Computed values

HgAl₂SeTe₃ (space group P1), neutral antisite Se on the Te sublattice (site 1 of 3), 35 atoms per supercell
functional: HSE
mean outward shift of the defect site's first shell of neighbours: -0.099 Å
largest shift of a host atom: 0.141 Å

Au₅AgGa₂ (space group I4/mcm), neutral vacancy on the Ga sublattice, 32 atoms per supercell
functional: r²SCAN
mean outward shift of the defect site's first shell of neighbours: -0.211 Å
largest shift of a host atom: 1.027 Å

Sc2AsSe (space group P4/mmm), neutral As vacancy, 32-atom cell
functional: r²SCAN
mean outward shift of the defect site's first shell of neighbours: 0.093 Å
largest shift of a host atom: 0.106 Å

HgZn₇SeTe₇ (space group Pm), neutral antisite Se on the Te sublattice (site 7 of 7), 32 atoms per supercell
functional: r²SCAN
mean outward shift of the defect site's first shell of neighbours: -0.116 Å
largest shift of a host atom: 0.141 Å

Ca3Au4Zn7 (space group P-1), neutral Zn vacancy (next to 4 Au, 4 Ca and 3 Zn), 28-atom cell
functional: r²SCAN
mean outward shift of the defect site's first shell of neighbours: -0.013 Å
largest shift of a host atom: 0.240 Å

KNaAu₂Se₂ (space group Amm2), neutral antisite Au on the K sublattice, 24 atoms per supercell
functional: r²SCAN
mean outward shift of the defect site's first shell of neighbours: -0.161 Å
largest shift of a host atom: 0.631 Å

NiTe₂V₂O₁₀ (space group P1̄), neutral vacancy on the O sublattice (next to 1 Ni and 2 Te), 30 atoms per supercell
functional: GGA-PBEsol
mean outward shift of the defect site's first shell of neighbours: 0.007 Å
largest shift of a host atom: 0.313 Å

IrRh₄Al₅ (space group P4/mmm), neutral vacancy on the Al sublattice (site 3 of 3), 40 atoms per supercell
functional: r²SCAN
mean outward shift of the defect site's first shell of neighbours: -0.016 Å
largest shift of a host atom: 0.093 Å

Y2PtAg (space group P4/mmm), neutral Ag-on-Y antisite, 32-atom cell
functional: r²SCAN
mean outward shift of the defect site's first shell of neighbours: -0.010 Å
largest shift of a host atom: 0.602 Å

V₂WSi₆ (space group C222), neutral antisite W on the vanadium sublattice, 36 atoms per supercell
functional: r²SCAN
mean outward shift of the defect site's first shell of neighbours: 0.035 Å
largest shift of a host atom: 0.046 Å

Ga2Se3 (space group C2/m), neutral Se vacancy (site 1 of 3), 30-atom cell
functional: r2SCAN+D3(BJ)
mean outward shift of the defect site's first shell of neighbours: -0.045 Å
largest shift of a host atom: 0.799 Å

Sc3InO2 (space group Pmmn), neutral In-on-Sc antisite (12-fold site), 24-atom cell
functional: r²SCAN
mean outward shift of the defect site's first shell of neighbours: 0.302 Å
largest shift of a host atom: 0.333 Å

In5AlSb6 (space group P3m1), neutral Sb vacancy (site 2 of 6), 36-atom cell
functional: r²SCAN
mean outward shift of the defect site's first shell of neighbours: -0.507 Å
largest shift of a host atom: 0.822 Å

ZrGe₅N₈ (space group I4̄), neutral vacancy on the Ge sublattice (site 2 of 2), 28 atoms per supercell
functional: r²SCAN
remark: doubtful: the cell, or its vacuum, may be too small for this result
mean outward shift of the defect site's first shell of neighbours: 0.538 Å
largest shift of a host atom: 1.149 Å

Mg2GaAl3O8 (space group R3m), neutral Al-on-Mg antisite (4-fold site), 56-atom cell
functional: r²SCAN
mean outward shift of the defect site's first shell of neighbours: -0.133 Å
largest shift of a host atom: 0.150 Å

MgMnSe₂O₈ (space group I4̄m2), neutral antisite Mg on the Se sublattice (site 2 of 2), 36 atoms per supercell
functional: r²SCAN
mean outward shift of the defect site's first shell of neighbours: 0.206 Å
largest shift of a host atom: 0.943 Å